Computed values

Randomly placed Ir atoms on Si sites in IrSi (Pnma) (12.0 per 100 lattice sites, or 24% of the Si sites) was studied in DFT (PBEsol) (remark: many defects may have changed form on relaxing; a cell changed shape, which a film might not allow), where its density of states at the Fermi level equals 0.56 states/(eV atom).
Within DFT (PBEsol), randomly distributed Si vacancies in Si2Ti (Fddd) (concentration 18% on the silicon sublattice, 11.9 per 100 sites overall) (remark: the lattice partly rebuilt itself on relaxing; a cell changed shape, which a film might not allow; not fully relaxed) is found to have a density of states at the Fermi level of 0.55 states/(eV atom).
Within PBEsol on rescaled r2SCAN geometries, a free-standing [110] NW (diameter 0.6 nm) of W (Im-3m) (8 atoms/cell) is found to have a density of states at the Fermi level of 1.43 states/(eV atom).
Within LDA on PBEsol geometries, randomly distributed Si vacancies in RhSi (P213) (concentration 12% on the silicon sublattice, 6.2 per 100 sites overall) is found to have a density of states at the Fermi level of 0.51 states/(eV atom).
Within RPBE on rescaled r2SCAN geometries, a substrate-free layer, 0.84 nm thick, parallel to the (10-10) plane of MoP (P-6m2) (thickness: 6 atomic layers, termination: asymmetric (P on top), adsorbate: F (ordered, top side only), coverage: 9.7 atoms/nm²) is found to have a density of states at the Fermi level (per atom of the conductor) of 0.720 states/(eV atom).
Within r2SCAN meta-GGA, a substrate-free layer, 1.07 nm thick, parallel to the (100) plane of Cu (Fm-3m) (slab of 6 atomic layers, ordered O adlayer (7.8 atoms/nm²) on the top surface) is found to have a density of states at the Fermi level (per atom of the conductor) of 0.300 states/(eV atom).
Within r2SCAN meta-GGA, a substrate-free layer, 0.7 nm thick, parallel to the (10-10) plane of Ru (P63/mmc) (ordered hydrogen adlayer of 8.7 atoms per nm² on top of a slab of 6 atomic layers, each face cut at a plane of ruthenium 0.78 Å above the next plane) (remark: magnetic here, unlike the bulk, perhaps spuriously; functionals differ widely on its moments) is found to have a density of states at the Fermi level (per atom of the conductor) of 0.977 states/(eV atom).
Within PBEsol on rescaled r2SCAN geometries, a free-standing [110] NW (diameter 1.69 nm) of Ir (Fm-3m) (43 atoms/cell) is found to have a density of states at the Fermi level of 1.22 states/(eV atom).